Calculated properties

Compound & Symmetry & Case & Functional & Remark & E_f [eV] \\
\hline
Ta₃B₂ & P4/mbm & neutral B vacancy defect, 30-atom simulation cell, B-rich chemical potentials & PET-MAD-S 1.6 (machine-learned potential) & - & 3.1 \\
Ga₃PAsSb & P3m1 & neutral Ga vacancy defect (next to 1 As and 3 Sb), 24-atom supercell, referenced to the pure elements & LDA & - & 1.5 \\
NbW₂MoS₈ & P3m1 & neutral antisite Nb on the W sublattice (site 2 of 2), 36-atom supercell, referenced to the pure elements & rev-vdW-DF2 & doubtful: it includes the strain energy of another functional's geometry & -0.6 \\
HfTe₂ & P-3m1 & neutral native Te interstitial, 27-atom simulation cell, Hf-rich chemical potentials & PET-OMat-S (machine-learned potential) & doubtful: it includes the strain energy of another functional's geometry & 4.7 \\
InGaAl2N4 & P-42m & neutral N interstitial, 64-atom cell, from the pure elements & r²SCAN+rVV10 & doubtful: it includes the strain energy of another functional's geometry & 3.7 \\
BaSrTi2O6 & Pm & neutral Ti vacancy, 30-atom cell, from the pure elements & r2SCAN & doubtful: it includes the strain energy of another functional's geometry & 16.1 \\
ordered Ta₀.₂Nb₀.₈N & P-6m2 & neutral Ta vacancy defect, 40-atom supercell, referenced to the pure elements & r2SCAN & - & 3.9 \\
Sn₃Ge₄Si₅ & P3m1 & neutral antisite Ge on the Sn sublattice (site 3 of 3), 36-atom supercell, referenced to the pure elements & r2SCAN & - & -0.3 \\
ordered Sn₀.₇₅Ge₀.₂₅O₂ & P2/m & neutral Li interstitial, 24-atom supercell, referenced to the pure elements & LAK & doubtful: it includes the strain energy of another functional's geometry & -0.7 \\
ScCu₂N₂I & P-6m2 & neutral N vacancy defect, 24-atom supercell, referenced to the pure elements & PET-MAD-S 1.6 (machine-learned potential) & - & -0.7 \\
Si₅C₃ & P-43m & neutral antisite Si on the C sublattice, 32-atom simulation cell, Si-rich chemical potentials & PET-OMat-S (machine-learned potential) & - & 1.1 \\
Si4GeC3 & P-43m & neutral Si vacancy, 32-atom cell, from the pure elements & PBE & - & 1.3 \\
GaLuO₃ & Cm & neutral Ga vacancy defect (4-fold site), 30-atom supercell, referenced to the pure elements & PBEsol & doubtful & 8.4 \\
GeSi₁₁ & Cm & neutral Si vacancy defect (site 9 of 11), 36-atom simulation cell, Ge-rich chemical potentials & optB88-vdW & doubtful: it includes the strain energy of another functional's geometry & 2.9 \\
Ca₃Ag₃PAs₂ & P3 & neutral Ca vacancy defect, 27-atom supercell, referenced to the pure elements & optB86b-vdW & doubtful: it includes the strain energy of another functional's geometry & 3.7 \\
ordered Sn₀.₂Si₀.₈C & P3m1 & neutral antisite Si on the C sublattice (site 4 of 5), 40-atom supercell, referenced to the pure elements & PET-OMat-S (machine-learned potential) & - & 3.4 \\
ordered Mg₀.₂₅Zn₀.₇₅O & P3m1 & neutral Mg vacancy defect, biaxially strained by -2% in the (0001) plane, supercell of 32 atoms, pure-element chemical potentials & PBE & doubtful: it includes the strain energy of another functional's geometry & 8.1 \\
calcite CaCO3 & R-3c & neutral Ca vacancy, 40-atom cell, from the pure elements & r2SCAN & - & 10.9 \\
Zr₄Al₂CN & P-3m1 & neutral N vacancy defect, 32-atom supercell, referenced to the pure elements & PBEsol & - & 4.9 \\
TaNbP2 & Cm & neutral P vacancy (site 6 of 6), 36-atom cell, from the pure elements & PBEsol & - & 4.5 \\
Sc₂TiSiO₇ & Cm & neutral native O interstitial, 33-atom supercell, referenced to the pure elements & PBE & - & 1.0 \\
ordered Nb₀.₅Ta₀.₅Mo & I4/mmm & neutral antisite Mo on the Ta sublattice, biaxially strained by -3% in the (001) plane, supercell of 32 atoms, pure-element chemical potentials & LDA & doubtful: it includes the strain energy of another functional's geometry & 0.2 \\
BiSb3Se3Te3 & Cm & neutral Sb vacancy (site 1 of 3), 30-atom cell, from the pure elements & PET-OMat-S+D3(BJ) (machine-learned potential) & - & 1.5 \\
ordered Ta₀.₅Nb₀.₅Ga₃ & C2/m & neutral H interstitial, 24-atom supercell, referenced to the pure elements & PBE & - & 1.1 \\
In4AlP5 & Cm & neutral P vacancy (site 2 of 5), 30-atom cell, from the pure elements & r2SCAN & - & 2.8 \\
MgCdZnTe3 & P3m1 & neutral Zn-on-Mg antisite (site 2 of 2), 48-atom cell, from the pure elements & r2SCAN & - & 1.1 \\
ordered AlP₀.₅As₀.₅ & Pmn2₁ & neutral H interstitial, 32-atom supercell, referenced to the pure elements & PBE & doubtful: it includes the strain energy of another functional's geometry & 2.2 \\
ordered Al₀.₂₅In₀.₇₅P & P-43m & neutral antisite In on the P sublattice, 32-atom supercell, referenced to the pure elements & PBE+D3(BJ) & doubtful: it includes the strain energy of another functional's geometry & 3.0 \\
cristobalite-type BAsO4 & I-4 & neutral B vacancy, 30-atom cell, from the pure elements & PBEsol & - & 10.1 \\
HfZrTiN3 & P3m1 & neutral Ti vacancy, 24-atom cell, from the pure elements & PBEsol & - & 3.6 \\
Ru₃CoAl₆ & P3m1 & neutral Al vacancy defect (site 2 of 6), 30-atom supercell, referenced to the pure elements & PET-OMat-S (machine-learned potential) & - & 3.1 \\
Ba₂BiSbO₄Cl₂ & Amm2 & neutral Cl vacancy defect (21-fold site), 30-atom supercell, referenced to the pure elements & PBEsol+D3 & doubtful: it includes the strain energy of another functional's geometry & 5.1 \\